We ran DFT-LDA on a neutral vacant arsenic site in SrPd<sub>2</sub>SnAs (P4/nmm) (30-atom cell, from the pure elements) (remark: doubtful: it includes the strain energy of another functional's geometry) and found that its formation energy is 1.7 eV.

We ran GGA-PBEsol on a neutral Mg-on-Au antisite in BaMgAu2Ga (I-4m2) (25-atom cell, from the pure elements) and found that its formation energy is 1.3 eV.

We ran MS1 on a neutral vacant sulfur site (site 4 of 7) in Cd<sub>3</sub>Zn<sub>4</sub>S<sub>7</sub> (Cm) (28-atom cell, from the pure elements) (remark: doubtful: it includes the strain energy of another functional's geometry) and found that its formation energy is 2.3 eV.

When a neutral vacant rhodium site (14-fold site) in Ru<sub>2</sub>Rh<sub>3</sub>CoAl<sub>6</sub> (I4/mmm) (24-atom cell, from the pure elements) is calculated with HSE (remark: doubtful: it includes the strain energy of another functional's geometry), the formation energy is 3.2 eV.

When a neutral vacant bismuth site in In<sub>3</sub>BiTe<sub>4</sub> (I4/mmm) (32-atom cell, from the pure elements) is calculated with vdW-DF2 (remark: doubtful: it includes the strain energy of another functional's geometry), the formation energy is -0.6 eV.

We ran DFT-LDA on neutral interstitial antimony in Sc<sub>5</sub>Sb<sub>4</sub>Se (Immm) (30-atom cell, from the pure elements) (remark: doubtful: it includes the strain energy of another functional's geometry) and found that its formation energy is 2.2 eV.

We ran GGA-PBEsol on a neutral cadmium-on-copper antisite defect in Cu<sub>2</sub>CdGeS<sub>2</sub>Te<sub>2</sub> (Fmm2) (32-atom cell, from the pure elements) and found that its formation energy is 0.2 eV.

We ran r²SCAN on a neutral oxygen interstitial defect in IrRh<sub>8</sub> (I4/mmm) (27-atom cell, Ir-rich) and found that its formation energy is 1.6 eV.

We ran GGA-PBEsol on a neutral vacant titanium site in VTiTaC<sub>3</sub> (P3m1) (24-atom cell, from the pure elements) and found that its formation energy is 7.0 eV.

When a neutral selenium-on-aluminum antisite defect in CrAlSe<sub>3</sub> (Cmc2<sub>1</sub>) (30-atom cell, from the pure elements) is calculated with r2SCAN+rVV10, the formation energy is 4.0 eV.

When a neutral tellurium-on-tin antisite defect (site 2 of 2) in PbSn<sub>3</sub>Te<sub>4</sub> (Cmmm) (32-atom cell, from the pure elements) is calculated with GGA-PBEsol (remark: doubtful), the formation energy is 1.3 eV.

When a neutral vacant nitrogen site (next to 2 In, 3 Sc and 1 Y) in YSc<sub>2</sub>InN<sub>4</sub> (P2/m) (32-atom cell, from the pure elements) is calculated with GGA-PBEsol, the formation energy is 2.4 eV.

We ran TM on a neutral vacant palladium site (8-fold site) in Ca<sub>2</sub>ScPd<sub>3</sub>As<sub>4</sub> (P-4m2) (40-atom cell, from the pure elements) (remark: doubtful: it includes the strain energy of another functional's geometry) and found that its formation energy is 1.5 eV.

We ran TM on a neutral hydrogen interstitial defect in Al<sub>2</sub>AsSb (Pmm2) (48-atom cell, from the pure elements) (remark: doubtful: it includes the strain energy of another functional's geometry) and found that its formation energy is 1.0 eV.

We ran r2SCAN+rVV10 on a neutral vacant molybdenum site (site 3 of 3) in ZrMo<sub>3</sub>S<sub>7</sub>Te (P3m1) (36-atom cell, from the pure elements) (remark: doubtful: it includes the strain energy of another functional's geometry) and found that its formation energy is 6.3 eV.

When a neutral vacant copper site in ScCu<sub>2</sub>Al<sub>3</sub> (P6/mmm) (36-atom cell, from the pure elements) is calculated with r²SCAN, the formation energy is 0.8 eV.

We ran MACE-MPA-0 (machine-learned potential) on a neutral manganese-on-platinum antisite defect in MnCoPtZn (F-43m) (32-atom cell, from the pure elements) and found that its formation energy is 1.4 eV.

When a neutral Cu-on-Mg antisite (next to 5 Cu and 3 Ir) in Mg3IrCu2 (P-3m1) (48-atom cell, from the pure elements) is calculated with rev-vdW-DF2 (remark: doubtful: it includes the strain energy of another functional's geometry), the formation energy is 0.8 eV.

When a neutral aluminum-on-platinum antisite defect in RuCo<sub>2</sub>PtAl<sub>4</sub> (R-3m) (32-atom cell, from the pure elements) is calculated with mBEEF (remark: doubtful: it includes the strain energy of another functional's geometry), the formation energy is 3.0 eV.

When a neutral vacant carbon site (site 2 of 2) in Si<sub>2</sub>CGe (Cmm2) (32-atom cell, from the pure elements) is calculated with r²SCAN, the formation energy is 1.8 eV.

When a neutral vacant aluminum site (6-fold site) in Sc<sub>3</sub>Cu<sub>2</sub>Al<sub>7</sub> (C2/m) (36-atom cell, from the pure elements) is calculated with DFT-LDA (remark: doubtful: it includes the strain energy of another functional's geometry), the formation energy is 1.9 eV.

We ran PET-MAD-S 1.6 (machine-learned potential) on a neutral silver-on-aluminum antisite defect (site 1 of 3) in AgAl<sub>6</sub> (R-3m) (28-atom cell, Ag-rich) and found that its formation energy is 0.0 eV.

When a neutral Rb vacancy in RbNa5As2 (Immm) (32-atom cell, from the pure elements) is calculated with r²SCAN, the formation energy is 2.0 eV.

When a neutral F interstitial in Si7CGe6 (R3) (28-atom cell, from the pure elements) is calculated with r²SCAN, the formation energy is -1.7 eV.